Calculated properties

isolated neutral Mn–Pb atom pair, lowest state identified, atoms colliding head-on, vs. initial relative kinetic energy / scalar-relativistic PBE0 (remark: not checked against measurements; lacks spin-orbit coupling, which matters here) / internuclear separation at closest approach for E = 1 eV: 2.060 Å / internuclear separation at closest approach for E = 3 eV: 1.931 Å / internuclear separation at closest approach for E = 10 eV: 1.708 Å / internuclear separation at closest approach for E = 30 eV: 1.456 Å / internuclear separation at closest approach for E = 100 eV: 1.159 Å
the 180° domain wall on (10-10) in wurtzite ZnSe, the zigzag inversion boundary IDB* / LDA on r2SCAN+rVV10 geometries (remark: not checked against measurements) / γ_DW: 153.9 mJ/m² / domain-wall motion barrier per unit wall area: 260.5 mJ/m²